Within r2SCAN meta-GGA, SrTi(BO3)2 in R-3 is found to have an E_f of -3.05 eV per atom. La3HgO in Imma was studied in r2SCAN+rVV10, where its E_f equals -1.53 eV per atom. Within HSE06 hybrid DFT, Mg3SeS2 in P-3m1 is found to have an E_f of -1.52 eV per atom. Tb2CoGa8 in P4/mmm was studied in r2SCAN meta-GGA, where its E_f equals -0.49 eV per atom. Within HSE06 hybrid DFT, SrTeO4 in Pbcn is found to have an E_f of -1.82 eV per atom. Sn3O4 in P21/c was studied in r2SCAN meta-GGA, where its E_f equals -1.59 eV per atom. Within r2SCAN meta-GGA, Sr5Mo2N7 in P-1 is found to have an E_f of -1.11 eV per atom. Within r2SCAN meta-GGA, Gd2MgPtO6 in P2_1/c is found to have an E_f of -2.72 eV per atom.